{"formula": "NiCr4V5", "sg": "P4/mmm", "case": "(1 0 1)-oriented surface, film thickness 8.5 Å", "xc": "HISS", "density of states within about 0.2 eV of the Fermi level [states/eV per atom]": 0.489}